We ran r2SCAN+rVV10 with independent particles and HSE06's gap, at long wavelengths on WVLiS4 (space group #51) and found that its IPA birefringence Δn(0) in the static limit is 0.944 and its n(0) (IPA) is 3.45.
When AlSbO4 (space group #13) is calculated with r2SCAN with independent particles and G0W0's gap, at long wavelengths, the IPA birefringence Δn(0) in the static limit is 0.040 and the n(0) (IPA) is 1.83.